| Compound | Space group | Functional | Hole mass (harmonic mean over directions) [m_e] |
|---|---|---|---|
| trigonal Zn3Hg2MgTe6 | P3m1, No. 156 | r2SCAN | 0.221 |